HSE06 gives LaGeSe3 [P21/c] a calculated Eg of 2.26 eV.